DFT results

* B2 NiGa: PBE D(E) averaged from about 0.2 eV below to about 0.2 eV above EF 0.445 states/eV per atom, average Fermi velocity 6.855 10⁵ m/s, G_VRH 42.26 GPa, isotropic Young's modulus in the Voigt–Reuss–Hill (VRH) scheme 116.0 GPa, elastic stiffness coefficient c11 172.9 GPa, elastic stiffness coefficient c12 142.1 GPa
* CrWN2 (space group R-3m): r²SCAN (remark: not the ground state) D(E) averaged from about 0.2 eV below to about 0.2 eV above EF 0.383 states/eV per atom, average Fermi velocity 5.718 10⁵ m/s, spin polarisation in the vicinity of the Fermi level 33.78 %, largest single-site spin moment (m_max) 2.829 μ_B
* Y2Ni3AsCl (space group R3m), at the lattice parameters of Y2Ni3PCl: LDA D(E) averaged from about 0.2 eV below to about 0.2 eV above EF 0.494 states/eV per atom
* CoFe (space group Pmm2), -3% biaxial strain in the (001) plane: PBEsol D(E) averaged from about 0.2 eV below to about 0.2 eV above EF 0.944 states/eV per atom, spin polarisation in the vicinity of the Fermi level -56.29 %, largest single-site spin moment (m_max) 2.548 μ_B, mean in-plane stress σ∥ (positive = tensile) -15.21 GPa [expt.: unstrained Fe0.5Co0.5 (B2, Pm-3m): ordered moment 3 μB (for Fe, ordered alloy, approximate value, polarised neutron diffraction)]